Computed values

Q: What does HSE06 on r²SCAN+rVV10 geometries give for monoclinic (P21/c) ZrO2 with Mo on 12.5% of the cation sites and compensating vacancies on 6.25% of the cation sites (stress-free, one quasi-random Zr26Mo4O64 cell) (remark: not checked against measurements)?
A: The highest filled level relative to the polar Pca21 phase's (aligned at the anions) is 0.01 eV and the lowest empty level relative to the polar Pca21 phase's (aligned at the anions) is -0.49 eV.

Task: estimate the HSE06 on r²SCAN+rVV10 geometries result for t-Hf0.5Zr0.5O2 (P42/nmc) with 9.38% N on the anion sites and 4.69% compensating O vacancies (per O site) (fully relaxed, single Hf16Zr16O55N6 SQS) (remark: not checked against measurements; a more distorted form of the stress-free polar phase is lower).
Answer: highest filled level relative to the polar Pca21 phase's (aligned at the anions) -0.10 eV and lowest empty level relative to the polar Pca21 phase's (aligned at the anions) 0.36 eV

Q: What does HSE06 on r²SCAN+rVV10 geometries give for C-substituted ZrO2 (monoclinic, P21/c) with a C cation fraction of 3.12% (fully relaxed, single Zr31CO64 SQS) (remark: not checked against measurements)?
A: The highest filled level relative to the polar Pca21 phase's (aligned at the anions) is 0.03 eV and the lowest empty level relative to the polar Pca21 phase's (aligned at the anions) is -0.01 eV.

Task: estimate the HSE06 on r²SCAN+rVV10 geometries result for tetragonal (P42/nmc) Hf0.5Zr0.5O2 with Al on 6.25% of the cation sites, Si on 3.12% of the cation sites and compensating vacancies on 1.56% of the O sites (stress-free, one quasi-random Zr15Hf14Al2SiO63 cell) (remark: not checked against measurements; the polar phase is strongly distorted; the tetragonal cell is distorted, and is tetragonal only on average).
Answer: highest filled level relative to the polar Pca21 phase's (aligned at the anions) 0.07 eV and lowest empty level relative to the polar Pca21 phase's (aligned at the anions) 0.48 eV

Task: estimate the HSE06 on r²SCAN+rVV10 geometries result for non-polar orthorhombic (Pbcn) HfO2 with Y on 3.12% of the cation sites and Nb on 3.12% of the cation sites (stress-free, one quasi-random Hf30YNbO64 cell) (remark: not checked against measurements).
Answer: highest filled level relative to the polar Pca21 phase's (aligned at the anions) -0.38 eV and lowest empty level relative to the polar Pca21 phase's (aligned at the anions) 0.21 eV

Task: estimate the HSE06 on r²SCAN+rVV10 geometries result for Pbca HfO2 doped with 6.25% Sc on the cation sublattice, with 1.56% charge-compensating plus 1.56% uncompensated vacancies on the O sublattice (fully relaxed, single Hf30Sc2O62 SQS) (remark: not checked against measurements).
Answer: highest filled level relative to the polar Pca21 phase's (aligned at the anions) 0.23 eV and lowest empty level relative to the polar Pca21 phase's (aligned at the anions) -0.06 eV

Q: What does HSE06 on r²SCAN+rVV10 geometries give for monoclinic P21/c Hf0.5Zr0.5O2 with 6.25% cation-site Fe doping and 1.56% of O sites vacant for charge compensation (fully relaxed, single Hf15Zr15Fe2O63 SQS) (remark: not checked against measurements)?
A: The highest filled level relative to the polar Pca21 phase's (aligned at the anions) is -0.05 eV and the lowest empty level relative to the polar Pca21 phase's (aligned at the anions) is 0.00 eV.

Task: estimate the HSE06 on r²SCAN+rVV10 geometries result for O-deficient antipolar orthorhombic (Pbca) Hf0.25Zr0.75O2 with 1.56% of the O sites vacant, uncompensated (fully relaxed, single Zr24Hf8O63 SQS) (remark: not checked against measurements).
Answer: highest filled level relative to the polar Pca21 phase's (aligned at the anions) -0.05 eV and lowest empty level relative to the polar Pca21 phase's (aligned at the anions) -0.03 eV